bare W(110), surface W atom (bonded to 10 W, and to N of the adsorbate; 0.2 Å above the adsorbate-free surface's top heavy atom; one of 3 alike) beside intact adsorbed Hf(NMe2)4, coverage 0.88 per nm²; r2SCAN ΔSCF on r2SCAN+rVV10 geometries (remark: its lab check passed, but had no case like this; at best metastable, as a reacted form is lower); W 4f7/2 binding energy (referenced to the Fermi level, calibrated to one measured line) 31.26 eV; W 4f7/2 relative binding energy (substrate line set to zero) -0.13 eV; W 4f7/2 core-level shift excluding final-state screening, relative to the same line of the substrate 0.01 eV; W 4f7/2 core-level shift from the substrate line (final-state part only) -0.14 eV